DFT results

1. CrCo2 (No. 63), (001) facet, 7.8 Å slab: r²SCAN (remark: doubtful) DOS near E_F (about ±0.2 eV) 0.973 states/eV per atom, near-E_F spin polarization -31.13 %, maximum local spin moment 2.729 μB